AgZnPO<sub>4</sub> (silver zinc phosphate) (P2<sub>1</sub>/c), (10-2) slab, top layer O, then ZnO, from the bulk band edges; r2SCAN; electron affinity (EA): 4.4 eV
NaGaCr<sub>2</sub>O<sub>8</sub> (C2/m), (110) slab, top layer a half-occupied layer of O, then Cr, a half-occupied layer of O and 2 O, from the bulk band edges; HSE06; electron affinity (EA): 6.7 eV
BaZrSiO<sub>5</sub> (C2/c), (100) slab, top layer O, then O and BaZrSiO, from the bulk band edges; r2SCAN; electron affinity (EA): 1.6 eV
Na<sub>5</sub>WO<sub>4</sub>N (Cmc2<sub>1</sub>), (100) slab, top layer 2 Na, then 2 O, from the bulk band edges; r2SCAN; electron affinity (EA): -0.2 eV
Mn2SiO4 (Pnma), (110) surface, ending in 2 O over SiO, from the bulk band edges; HSE06; electron affinity (EA): 3.2 eV
Al1 La3 S7 Zn1(10-10) surface (P6_3), outermost layer half a plane of Zn, subsurface S, from the bulk band edges; HSE06; electron affinity (EA): 2.8 eV
Mg<sub>3</sub>Hg<sub>2</sub>Se<sub>5</sub> (I-4m2), (001) slab, top layer a half-occupied layer of Hg, then Se and Hg, from the bulk band edges; HSE06; electron affinity (EA): 4.4 eV
ternary skutterudite Rh<sub>2</sub>Ge<sub>3</sub>Se<sub>3</sub>, (01-12) slab, top layer 2 Ge, then 2 Se, from the bulk band edges; HSE06; electron affinity (EA): 3.8 eV
RhSi3P3 (P21), (101) surface, ending in Si over 2 P, from the bulk band edges; r2SCAN; electron affinity (EA): 4.1 eV
Al<sub>4</sub>GeO<sub>8</sub> (C2/m), (71-1) slab, top layer Al<sub>4</sub>GeO<sub>8</sub>, then Al<sub>4</sub>GeO<sub>8</sub>, from the bulk band edges; r2SCAN; electron affinity (EA): 3.7 eV
Cu<sub>2</sub>MgSiS<sub>4</sub> (I-42m), (103) slab, top layer Cu, then S, from the bulk band edges; HSE06; electron affinity (EA): 3.0 eV
Mg<sub>3</sub>CdSe<sub>4</sub> (P-43m), (100) slab, top layer a half-occupied layer of Mg, then 2 Se, from the bulk band edges; r²SCAN+rVV10; electron affinity (EA): 3.2 eV
(NH<sub>4</sub>)<sub>3</sub>Ga<sub>2</sub>(PO<sub>4</sub>)<sub>3</sub> (C2/c), (110) slab, top layer HO, then HO and N<sub>2</sub>H<sub>2</sub>P, from the bulk band edges; r2SCAN; electron affinity (EA): 1.6 eV
YF<sub>3</sub> (yttrium fluoride) (P-3c1), (0001) slab, top layer 3 F, then F, from the bulk band edges; HSE06; electron affinity (EA): 0.5 eV
BaNd<sub>2</sub>CoS<sub>5</sub> (I4/mcm), (101) slab, top layer a half-occupied layer of S, then Nd, from the bulk band edges; r2SCAN (remark: 4f levels left out); electron affinity (EA): 4.6 eV
Cs<sub>2</sub>HfF<sub>6</sub> (cesium hexafluorohafnate) (P-3m1), (01-11) slab, top layer 2 F, then F, from the bulk band edges; r2SCAN; electron affinity (EA): 0.8 eV